Relaxed structures from a DFT study of randomly placed F atoms on Ru sites in Ru2Al3 (I4/mmm); 6.0 per 100 lattice sites, or 15% of the Ru sites

They can include metastable forms, forms that only their symmetry keeps from distorting, and reference structures, such as a clean host or a free molecule. Many lattices were held, and may come from another functional. Learned potentials proposed many of the starting structures, and made any amorphous part.

A periodic cell (120 Al, 12 F and 68 Ru atoms), relaxed in PBEsol with the lattice free:
200
Lattice="12.3361 -6.1809 0.0054 -6.174 -12.3736 -0.0138 -0.0113 -0.0103 -14.4026" pbc="T T T"
Al 3.361 -6.17 -14.394
Al 6.225 -9.299 -14.315
Al 3.207 -12.542 -14.247
Al 3.313 -9.106 -14.245
F 1.548 -6.319 -14.107
F 10.821 -7.214 -13.854
Ru 1.512 -13.974 -12.95
Ru -4.675 -10.877 -12.968
Ru -1.576 -7.738 -12.951
Ru 7.778 -4.688 -12.979
Ru 4.647 -17.005 -12.91
Ru 7.683 -13.925 -12.938
Ru -1.505 -10.86 -12.912
Ru 7.669 -10.854 -12.873
Ru 7.715 -7.731 -12.877
Ru -1.607 -4.667 -12.924
Ru 4.699 -4.65 -12.881
Ru 1.528 -1.56 -12.933
Ru 1.554 -10.873 -12.778
Ru 4.57 -10.782 -12.811
Ru 4.696 -7.699 -12.821
Al -3.113 -9.319 -11.913
Al 3.074 -15.51 -11.792
Al 3.112 -3.076 -11.821
Al -0.239 -2.903 -11.844
Al 6.13 -12.408 -11.656
Al 0.008 -9.186 -11.671
Al 9.268 -9.227 -11.686
F 1.523 -5.235 -11.743
Al 6.219 -15.513 -11.632
F -1.667 -13.949 -11.63
F 4.668 -13.915 -11.615
Al 0.047 -12.423 -11.62
Al 3.016 -12.402 -11.565
Al -3.149 -12.335 -11.638
Al 6.219 -9.274 -11.58
Al 3.005 -9.141 -11.608
Al -3.105 -6.231 -11.594
Al -0.185 -6.225 -11.592
Al 3.214 -6.208 -11.565
Al 9.282 -6.215 -11.606
Al 12.292 -6.236 -11.604
Al 6.31 -3.222 -11.596
Al 6.27 -6.14 -11.538
Al 1.513 -10.778 -10.063
Al 4.611 -10.842 -10.069
F -3.1 -9.299 -10.069
Al 1.52 -1.646 -10.064
Al 4.591 -16.998 -10.014
Al 1.582 -14.034 -10.006
Al 7.649 -13.892 -10.016
Al -4.664 -10.906 -9.987
Al -1.499 -10.899 -10.045
Al 7.711 -10.843 -10.01
Al 4.678 -7.737 -10.003
Al 7.751 -7.745 -9.973
Al -1.565 -4.574 -10.02
Al 4.604 -4.588 -10.031
Al -1.584 -7.801 -9.931
Al 10.767 -7.765 -9.879
Al 1.505 -7.722 -9.907
Al 7.868 -4.575 -9.863
Al -1.573 -13.981 -9.785
Al 1.481 -4.631 -9.843
Al 4.465 -14.11 -9.738
Ru 6.227 -15.498 -8.755
Ru -3.121 -12.414 -8.766
Ru 0.004 -12.405 -8.798
Ru 3.037 -12.354 -8.827
Ru 6.129 -12.415 -8.759
Ru 9.233 -12.382 -8.764
Ru 3.089 -6.18 -8.758
Ru 6.188 -6.17 -8.763
Ru -0.005 -9.305 -8.711
Ru 3.111 -9.263 -8.736
Ru 6.15 -9.307 -8.725
Ru 9.212 -9.304 -8.657
Ru -0.054 -6.19 -8.737
Ru 9.262 -6.211 -8.691
Ru -0.022 -3.108 -8.658
Ru 3.036 -3.141 -8.684
Ru 6.172 -3.131 -8.728
Ru -0.008 -0.025 -8.724
F 3.54 -15.488 -7.764
Al 1.442 -13.94 -7.265
Al -1.569 -10.888 -7.265
Al 1.507 -10.868 -7.305
Al 4.618 -10.937 -7.336
Al 1.518 -7.705 -7.273
Al 4.648 -7.626 -7.279
Al 4.649 -17.091 -7.197
Al -1.562 -13.942 -7.176
Al 4.697 -13.929 -7.156
Al 7.688 -13.879 -7.22
Al -4.658 -10.908 -7.2
Al 7.681 -10.871 -7.224
Al -1.557 -7.723 -7.206
Al 7.683 -7.72 -7.202
Al 10.798 -7.729 -7.159
Al -1.551 -4.681 -7.207
Al 1.513 -4.666 -7.153
Al 7.651 -4.71 -7.161
Al 4.63 -4.645 -7.216
Al 1.525 -1.557 -7.213
Ru 3.045 -12.504 -5.894
Ru -0.027 -12.404 -5.78
Ru 0.004 -15.462 -5.704
Ru 6.163 -15.48 -5.722
Ru -3.096 -12.386 -5.727
Ru 6.108 -12.351 -5.708
Ru 9.224 -12.394 -5.712
Ru -3.112 -9.296 -5.705
Ru -0.023 -9.33 -5.724
Ru 9.26 -9.297 -5.705
Ru 0 -6.217 -5.683
Ru 3.077 -6.183 -5.708
Ru 6.137 -6.194 -5.687
Ru 9.244 -6.176 -5.684
Ru 0.016 -3.118 -5.656
Ru 3.096 -3.097 -5.672
Ru -0.002 -0.038 -5.664
Ru 3.075 -15.468 -5.533
F 3.961 -9.252 -4.973
Al 1.559 -10.942 -4.673
Al 1.589 -7.824 -4.7
Al 4.414 -11.014 -4.551
Al -1.565 -10.901 -4.463
Al 7.684 -10.836 -4.483
Al 7.701 -7.753 -4.48
Al -1.566 -7.734 -4.451
Al 4.646 -17.041 -4.415
Al -1.524 -13.9 -4.431
Al 1.502 -13.887 -4.435
Al 4.62 -13.888 -4.386
Al 7.646 -13.888 -4.429
Al -4.639 -10.854 -4.448
F 6.255 -9.259 -4.351
Al 10.775 -7.749 -4.394
Al 4.618 -7.606 -4.407
Al -1.554 -4.661 -4.435
Al 1.559 -4.675 -4.384
Al 7.682 -4.652 -4.406
Al 4.632 -4.624 -4.404
Al 1.56 -1.557 -4.45
Al 3.045 -15.477 -2.867
Al -3.135 -9.278 -2.876
Al -0.134 -9.329 -2.921
Al 9.218 -9.308 -2.857
F 1.785 -8.717 -2.878
Al 0.02 -3.09 -2.871
Al 0.017 -15.455 -2.823
Al 6.167 -15.48 -2.839
Al -6.135 -12.394 -2.849
Al -3.116 -12.396 -2.824
Al 9.225 -12.375 -2.847
Al 0.076 -12.317 -2.751
Al 6.078 -12.254 -2.76
Al -0.03 -6.22 -2.831
Al 3.108 -6.228 -2.761
Al 6.219 -6.209 -2.822
Al 9.229 -6.188 -2.844
Al 3.09 -3.055 -2.83
Al 2.998 -12.34 -2.678
Al 3.485 -9.525 -2.478
Al 6.162 -9.384 -2.504
Ru 10.8 -7.754 -1.692
Ru 1.556 -4.641 -1.711
Ru 4.628 -17.023 -1.568
Ru -1.522 -13.899 -1.561
Ru 4.587 -13.915 -1.579
Ru 7.635 -13.893 -1.565
Ru -4.627 -10.824 -1.592
Ru -1.543 -10.834 -1.585
Ru -1.585 -7.755 -1.606
Ru 7.708 -4.66 -1.577
Ru -1.531 -4.644 -1.575
Ru 4.632 -4.623 -1.552
Ru 1.533 -13.931 -1.468
Ru 7.735 -10.86 -1.517
Ru 7.761 -7.755 -1.488
Ru 4.697 -7.727 -1.5
Ru 1.547 -1.557 -1.463
F 2.676 -10.734 -1.414
F 1.538 -8.916 -0.235
Al 3.082 -15.54 -0.106
Al 6.176 -15.46 -0.053
Al -6.129 -12.328 -0.107
Al -3.071 -12.326 -0.053
Al -3.143 -9.298 -0.13
Al -0.253 -9.263 -0.063
Al -0.251 -6.209 -0.064
Al 9.234 -6.177 -0.067
Al 0.045 -3.218 -0.089
Al 3.106 -3.139 -0.068
Al 9.211 -12.381 -0.039
Al 0.007 -12.34 -0.027
Al 6.121 -12.33 -0.019
Al 9.217 -9.349 -0.039
Al 6.241 -6.165 -0.018
Al 6.181 -3.16 -0.04

A periodic cell (120 Al, 12 F and 68 Ru atoms), relaxed in PBEsol with the lattice free:
200
Lattice="12.3512 -6.2374 -0.0127 -6.1445 -12.4125 -0.0053 0.0155 -3.117 -14.3378" pbc="T T T"
Al 3.151 -18.679 -14.268
Al 0.017 -15.7 -14.264
Al 3.112 -15.643 -14.285
Al 6.109 -15.454 -14.323
Al 3.083 -12.344 -14.291
Al 6.194 -9.366 -14.332
Al 0.019 -9.274 -14.32
Al 3.077 -9.336 -14.328
Al 9.335 -9.339 -14.296
Al -3.015 -9.233 -14.305
Al 3.088 -6.292 -14.337
Al 6.184 -18.675 -14.236
Al 0.05 -12.317 -14.239
Al 6.189 -6.258 -14.236
Ru -4.577 -13.984 -12.882
Ru -1.439 -13.988 -12.851
Ru 1.58 -13.989 -12.857
Ru 7.737 -14.01 -12.871
Ru 7.752 -10.88 -12.873
Ru 4.703 -20.224 -12.817
Ru 1.621 -17.137 -12.784
Ru 4.713 -17.103 -12.792
Ru 4.591 -13.994 -12.841
Ru 1.56 -10.862 -12.766
Ru 4.643 -10.889 -12.846
Ru 10.823 -10.899 -12.839
Ru -1.528 -10.825 -12.824
Ru 1.555 -7.769 -12.83
Ru 4.659 -7.815 -12.828
Ru 7.757 -7.817 -12.805
Ru -1.526 -7.73 -12.789
Ru 1.566 -4.666 -12.842
Ru 7.727 -17.059 -12.666
Al -3.034 -12.441 -11.839
Al 6.202 -12.438 -11.834
Al 0.081 -15.555 -11.61
Al 3.119 -15.575 -11.569
Al -3.066 -15.488 -11.591
Al 9.245 -12.417 -11.557
Al 6.206 -9.377 -11.556
Al 9.295 -9.365 -11.562
Al 3.109 -9.312 -11.559
Al 6.223 -6.293 -11.562
Al 0.031 -6.192 -11.562
Al 3.099 -6.242 -11.619
Al 0.044 -3.133 -11.567
Al 3.167 -18.687 -11.535
Al 6.252 -18.704 -11.498
F -1.493 -17.063 -11.532
Al 6.192 -15.48 -11.528
Al 0.011 -12.419 -11.517
Al 3.127 -12.419 -11.527
Al -3.062 -9.285 -11.511
Al 0.014 -9.285 -11.537
Al 1.573 -17.114 -9.981
Al 4.679 -17.111 -9.973
Al 7.725 -17.074 -9.975
Al 1.602 -14.004 -9.963
F -3.023 -12.471 -10
F 6.219 -12.439 -9.996
Al 1.569 -10.864 -10.013
Al 10.85 -10.882 -9.963
Al -1.528 -10.847 -9.998
Al 4.639 -10.836 -9.97
Al 1.56 -7.754 -9.979
Al 4.646 -7.759 -9.993
Al 7.742 -7.818 -9.96
Al 10.847 -7.845 -9.952
Al -1.533 -7.707 -9.964
Al 1.605 -4.687 -9.97
Al -4.577 -14.013 -9.893
Al -1.474 -14.049 -9.939
Al 4.62 -14.035 -9.916
Al 7.761 -13.964 -9.932
Al 7.759 -10.847 -9.907
Al 4.659 -4.689 -9.691
Ru 3.122 -12.439 -8.755
Ru 0.007 -9.321 -8.787
Ru 3.131 -18.669 -8.724
Ru 6.213 -18.696 -8.712
Ru -3.027 -15.554 -8.653
Ru 6.192 -15.557 -8.685
Ru 0.03 -12.429 -8.709
Ru 9.302 -12.387 -8.71
Ru -3.072 -9.282 -8.679
Ru 3.095 -9.314 -8.724
Ru 6.19 -9.309 -8.687
Ru 9.299 -9.317 -8.663
Ru 3.109 -6.253 -8.678
Ru 6.202 -6.253 -8.68
Ru 0.04 -6.223 -8.683
Ru 0.046 -3.142 -8.671
Ru 3.123 -15.591 -8.592
Ru 0.085 -15.525 -8.649
Al -1.672 -11.044 -7.406
Al 1.53 -17.202 -7.253
Al 4.673 -13.886 -7.255
Al 7.709 -13.916 -7.269
Al 1.658 -10.925 -7.305
Al 4.627 -10.854 -7.277
Al 4.753 -17.216 -7.249
Al -4.553 -13.962 -7.181
Al -1.549 -13.987 -7.21
Al 1.627 -13.919 -7.228
Al -4.579 -10.926 -7.228
Al 10.824 -10.884 -7.176
Al 7.777 -10.84 -7.191
Al 4.636 -7.777 -7.198
Al 7.777 -7.795 -7.165
Al 10.838 -7.822 -7.173
Al -1.575 -7.668 -7.204
Al 1.57 -7.735 -7.218
Al 1.558 -4.699 -7.175
Al 4.644 -4.689 -7.084
F -0.491 -9.65 -6.477
Ru 6.184 -12.376 -5.791
Ru 6.292 -18.656 -5.682
Ru 3.113 -12.435 -5.699
Ru 9.226 -12.439 -5.699
Ru -3.171 -9.298 -5.713
Ru 3.086 -9.288 -5.72
Ru 6.203 -9.338 -5.694
Ru 3.063 -6.262 -5.654
Ru 6.184 -6.25 -5.668
Ru -0.03 -6.22 -5.653
Ru 0.025 -3.127 -5.672
Ru 3.097 -3.126 -5.665
Ru 0.042 -12.511 -5.647
Ru -2.978 -12.351 -5.634
Ru 9.284 -9.337 -5.63
F 4.943 -15.5 -4.899
Al -1.243 -10.543 -4.828
Al 1.486 -10.761 -4.671
Al 7.661 -14.004 -4.577
Al 4.635 -10.847 -4.62
F 3.205 -18.005 -4.489
F 2.592 -15.687 -4.501
Al 1.419 -7.865 -4.509
F 0.319 -15.513 -4.411
Al -4.558 -14.009 -4.402
Al -1.582 -13.999 -4.442
Al 1.619 -13.871 -4.382
Al 7.699 -10.902 -4.359
Al 4.646 -7.811 -4.396
Al 7.707 -7.825 -4.43
Al 10.895 -7.834 -4.448
Al -1.598 -7.735 -4.406
Al 4.561 -4.759 -4.402
Al 7.584 -4.789 -4.408
Al -1.554 -4.675 -4.372
Al 1.536 -4.687 -4.405
Al 4.993 -17.191 -4.272
Al 4.748 -13.743 -4.34
Al -4.532 -10.869 -4.349
Al 6.299 -18.755 -2.773
Al -0.058 -12.616 -2.819
Al -3.014 -12.437 -2.76
F 1.975 -10.881 -2.755
F 4.269 -10.87 -2.768
Al 6.207 -9.306 -2.759
Al 9.29 -9.306 -2.832
Al -3.092 -9.245 -2.785
Al 3.026 -9.166 -2.82
Al 3.042 -6.258 -2.804
Al 0.003 -6.218 -2.802
Al 6.17 -6.239 -2.782
Al 3.098 -3.179 -2.803
Al 0.034 -3.13 -2.783
Al 3.08 -12.502 -2.745
Al 9.22 -12.475 -2.743
Al -0.067 -9.19 -2.661
Al 3.087 -15.572 -2.577
Al 6.395 -12.59 -2.588
Al 9.309 -6.208 -2.592
Al 0.03 -15.589 -2.538
Al 6.486 -15.313 -2.46
F -0.461 -10.937 -2.212
Ru 4.767 -17.059 -1.593
Ru -4.534 -10.943 -1.563
Ru -1.541 -14.05 -1.501
Ru 1.535 -13.989 -1.487
Ru 4.612 -13.983 -1.524
Ru 7.739 -10.849 -1.533
Ru 1.527 -7.76 -1.46
Ru 4.622 -7.774 -1.535
Ru 7.743 -7.759 -1.545
Ru 10.839 -7.785 -1.533
Ru -1.541 -7.7 -1.474
Ru 1.549 -4.688 -1.531
Ru 4.625 -4.709 -1.502
Ru 7.726 -4.719 -1.462
Ru -1.536 -4.63 -1.536
Ru 1.598 -1.613 -1.502
F 7.709 -14.309 -0.521
Al -3.012 -9.368 -0.141
Al 6.154 -9.329 -0.094
Al -3.008 -12.422 -0.008
Al 9.283 -9.32 -0.016
Al 0.011 -3.122 -0.006
Al 0.019 -0.023 -0.007
